DFT results

a-HfO2 with OH coverage of 6.7 nm⁻², surface Hf atom (bonded to 6 O, and to N of the adsorbate; 3.0 Å below the adsorbate-free surface's top heavy atom) beside reacted Sn(NMe2)4 (turned into C8H25N4Sn (with H from the slab, on Hf and O)), surface coverage 0.84 nm⁻² by r²SCAN on r²SCAN+rVV10 geometries (remark: one small patch, and a learned potential made the glass; other products may be lower) => ground-state QTAIM charge of Hf 2.66 e, q_Bader(Hf) with the core hole (hole charge included) 2.78 e
organosilica glass (SiCOH) with Si:CH3 = 3:1 (model composition Si30C10O55H30), one N2 molecule, lowest-energy site in one cell, centered 2.81 Å from the nearest atom of the pristine glass, shortest contact N–H 2.88 Å by rev-vdW-DF2 on r²SCAN+rVV10 geometries (remark: not checked against measurements; the glass is a bond-switching model) => binding energy of the dissolved species in the host (free gas as zero, negative if bound) -0.20 eV
gas-phase ion-pair formation e⁻ + BH3(SMe2) → BH2(SMe2)⁺ + H⁻ + e⁻ by B2GP-PLYP-D3(BJ)//ωB97X-D3(BJ) (remark: not checked against measurements) => reaction threshold energy from thermochemistry at 0 K 9.21 eV
the gas-phase reaction NiCp2 → NiCp + Cp by CCSD(T)//PBE0-D3(BJ) (remark: not checked against measurements) => enthalpy of bond dissociation at 298 K 372.3 kJ/mol